DFT results

At the harmonic transition-state theory on rev-vdW-DF2 level, the reaction cod* → cyclo[CCH2CH2CHCHCH2CH2CH]* + H* on Ru(0001) (cod: 1,5-cyclooctadiene) (remark: this method missed its lab check on barriers) shows a log10 of the forward rate constant in s⁻¹ (200 °C) of 12.5, a log10 of the forward rate constant in s⁻¹ (300 °C) of 12.6, a log10 of the forward rate constant in s⁻¹ (400 °C) of 12.7, a log10 of the backward rate constant in s⁻¹ (300 °C, per site at unit coverages) of 7.9 and a log10 of the reaction probability per collision from the gas (300 °C) of 0.0.
At the harmonic transition-state theory on r²SCAN+rVV10//rev-vdW-DF2 level, the reaction HCN* → CH* + N* on Si-terminated TiSi(210) (axes b < c < a) (remark: the same calculation in rev-vdW-DF2 missed its lab check on barriers) shows a log10 of the forward rate constant in s⁻¹ (200 °C) of 3.6, a log10 of the forward rate constant in s⁻¹ (300 °C) of 5.3, a log10 of the forward rate constant in s⁻¹ (400 °C) of 6.5, a log10 of the backward rate constant in s⁻¹ (300 °C, per site at unit coverages) of -1.3 and a log10 of the reaction probability per collision from the gas (300 °C) of 0.0.
According to harmonic transition-state theory on rev-vdW-DF2, the reaction Rh(acac)3* + O* → Rh(CH3C(O)CHC(CH2)O)(acac)2* + OH* on Rh(111) precovered with 5.1 O per nm² (1.57 nm² cell, acac: acetylacetonate) (remark: this method missed its lab check on clean surfaces' barriers; may be too fast, as any rise to the separated fragments isn't counted) has a log10 of the forward rate constant in s⁻¹ (200 °C, per site at unit coverages) of 0.9, a log10 of the forward rate constant in s⁻¹ (300 °C, per site at unit coverages) of 3.1 and a log10 of the forward rate constant in s⁻¹ (400 °C, per site at unit coverages) of 4.7.
At the harmonic transition-state theory on optB88-vdW//rev-vdW-DF2 level, the conversion of the adsorbed aluminum complex Al(acac)(CH$_3$) to Al(CH$_3$)* and acac* on RhAl(110) terminated by a plane of aluminum and rhodium atoms (acac: acetylacetonate) (remark: the same calculation in rev-vdW-DF2 missed its lab check on barriers) shows a log10 of the forward rate constant in s⁻¹ (200 °C) of 1.4, a log10 of the forward rate constant in s⁻¹ (300 °C) of 4.0, a log10 of the forward rate constant in s⁻¹ (400 °C) of 5.8 and a log10 of the backward rate constant in s⁻¹ (300 °C, per site at unit coverages) of 10.5.